Computed values

When IrZn4 [Im-3m] is calculated with r2SCAN meta-GGA, the field gradient Vzz (Ir) is 0.00 ×10²¹ V/m², the field gradient Vzz (Zn) is -14.3 ×10²¹ V/m², the field gradient's asymmetry (Zn) is 0.00, the quadrupole coupling size (Zn) is 42.1 MHz and the highest NQR line (Zn) is 12.6 MHz.